First-principles data

DFT (r2SCAN) run on Mg8Zn3Ga2 in Cmmm finished: interband ε2 (0.5 eV) = 95, interband ε2 (0.75 eV) = 51, interband ε2 (1 eV) = 29, interband ε2 (1.25 eV) = 24, interband ε2 (1.5 eV) = 23, interband ε2 (2 eV) = 28
hybrid DFT (HSE06) run on Ca3Er2PuN6 in C2/m (remark: 4f levels left out) finished: calculated least direct gap = 1.76 eV
DFT (r2SCAN) run on ScZr3 in Imm2, #44 finished: plasma frequency = 2.89 eV, rms Fermi velocity = 3.17 ×10⁵ m/s, resistivity times mean free path = 20.8 ×10⁻¹⁶ Ω m², lowest plasma frequency = 2.12 eV, highest plasma frequency = 3.43 eV, resistivity times mean free path along best axis = 15.1 ×10⁻¹⁶ Ω m²
DFT (r2SCAN) run on Ho3Pd4Ge4 in Immm finished: plasma frequency = 3.04 eV, rms Fermi velocity = 3.31 ×10⁵ m/s, resistivity times mean free path = 20.6 ×10⁻¹⁶ Ω m², lowest plasma frequency = 2.65 eV, highest plasma frequency = 3.55 eV, resistivity times mean free path along best axis = 16.7 ×10⁻¹⁶ Ω m²
DFT (r2SCAN) run on Y12Cu5Al in Immm, #71 finished: interband ε2 (0.5 eV) = 76, interband ε2 (0.75 eV) = 53, interband ε2 (1 eV) = 36, interband ε2 (1.25 eV) = 32, interband ε2 (1.5 eV) = 24, interband ε2 (2 eV) = 15
DFT (r2SCAN) run on RbCN3O6 in P21/c, #14 finished: mean electron effective mass = 20.00 electron masses
r²SCAN+rVV10 run on La4CSeS2 in P2/m finished: unscreened plasma energy of free electrons = 3.14 eV, least unscreened plasma energy over polarisations = 2.89 eV, lowest plasmon = 11.72 eV, sunlight absorbed by an opaque piece = 62 %, daylight through a 10 nm film = 72 %, width of hyperbolic range = 0.00 eV
DFT (r2SCAN) run on Zn4GaAl in F-43m finished: mean Bader basin volume (Zn) = 14.8 Å³, mean Bader basin volume (Ga) = 18.4 Å³, mean Bader basin volume (Al) = 16.2 Å³
DFT (r2SCAN) run on TlY(SO4)2 in P-3m1 finished: hole mass (in the ab plane) = 5.1 m_e, hole mass (along c) = 8.7 m_e
DFT (r2SCAN) run on La8Zn2Sn in C2/m, #12 finished: resistivity times mean free path along worst axis = 35.4 ×10⁻¹⁶ Ω m²
DFT (r2SCAN) run on Pd6GeBi2 in Immm, #71 finished: electrons per atom (filled shells, Pd 4d) = 9.3, band centre from the Fermi level (filled shells, Pd 4d) = -3.17 eV, electrons per atom (filled shells, Ge 4s) = 1.4, band centre from the Fermi level (filled shells, Ge 4s) = -9.63 eV, electrons per atom (filled shells, Ge 4p) = 2.7, band centre from the Fermi level (filled shells, Ge 4p) = -4.32 eV
DFT (r2SCAN) run on HfFe6Ge6 in P6/mmm, #191 finished: electrons per atom (filled shells, Ge 4p) = 3.0, band centre from the Fermi level (filled shells, Ge 4p) = -4.20 eV